DFT results

Task: estimate the r2SCAN+rVV10 result for Ag<sub>2</sub>GeSe<sub>4</sub>Si (space group Pmn2<sub>1</sub>, orthorhombic).
Answer: EFG tensor eigenvalue V<sub>zz</sub> for Si 1.34 ×10²¹ V/m² and η of the EFG at Si 0.83

Task: estimate the DFT (r2SCAN) result for FrO<sub>6</sub>TaTe (space group P312, trigonal).
Answer: EFG tensor eigenvalue V<sub>zz</sub> for Fr -28.9 ×10²¹ V/m², η of the EFG at Fr 0.00, EFG tensor eigenvalue V<sub>zz</sub> for Ta 10.5 ×10²¹ V/m², η of the EFG at Ta 0.00, Ta NQCC (absolute value) 805 MHz and highest nuclear quadrupole resonance frequency of tantalum 172 MHz

Q: What does DFT (r2SCAN) give for Ag<sub>5</sub>F<sub>6</sub>K (space group C2/m, monoclinic)?
A: The EFG tensor eigenvalue V<sub>zz</sub> for K is 0.80 ×10²¹ V/m², the η of the EFG at K is 0.91, the K NQCC (absolute value) is 1.17 MHz and the highest nuclear quadrupole resonance frequency of potassium is 0.661 MHz.

Q: What does DFT (r2SCAN) give for CuGa<sub>2</sub>Y (space group Cmcm, orthorhombic)?
A: The EFG tensor eigenvalue V<sub>zz</sub> for Ga is 3.99 ×10²¹ V/m², the η of the EFG at Ga is 0.00, the Ga NQCC (absolute value) is 16.5 MHz and the highest nuclear quadrupole resonance frequency of gallium is 8.26 MHz.

Q: What does DFT (r2SCAN) give for CaO<sub>3</sub>Pd (space group P6<sub>3</sub>22, hexagonal)?
A: The EFG tensor eigenvalue V<sub>zz</sub> for Ca is -1.17 ×10²¹ V/m², the η of the EFG at Ca is 0.00, the Ca NQCC (absolute value) is 1.16 MHz, the highest nuclear quadrupole resonance frequency of calcium is 0.248 MHz, the EFG tensor eigenvalue V<sub>zz</sub> for O is -14.0 ×10²¹ V/m² and the η of the EFG at O is 0.06.

Task: estimate the r2SCAN+U result for CoO<sub>4</sub>Rb<sub>2</sub> (space group Pnma, orthorhombic).
Answer: EFG tensor eigenvalue V<sub>zz</sub> for Co 13.5 ×10²¹ V/m², η of the EFG at Co 0.02, Co NQCC (absolute value) 137 MHz and highest nuclear quadrupole resonance frequency of cobalt 29.4 MHz

Q: What does DFT (r2SCAN) give for Ge<sub>3</sub>S<sub>2</sub>SeY<sub>6</sub> (space group C2/m, monoclinic)?
A: The EFG tensor eigenvalue V<sub>zz</sub> for Se is -3.62 ×10²¹ V/m², the η of the EFG at Se is 0.32, the EFG tensor eigenvalue V<sub>zz</sub> for S is -1.61 ×10²¹ V/m², the η of the EFG at S is 0.17, the S NQCC (absolute value) is 2.71 MHz and the highest nuclear quadrupole resonance frequency of sulfur is 1.36 MHz.

Task: estimate the r2SCAN+U result for ZnV3O8 (space group Cm).
Answer: EFG tensor eigenvalue V<sub>zz</sub> for Zn -5.07 ×10²¹ V/m², η of the EFG at Zn 0.38, Zn NQCC (absolute value) 14.9 MHz and highest nuclear quadrupole resonance frequency of zinc 4.36 MHz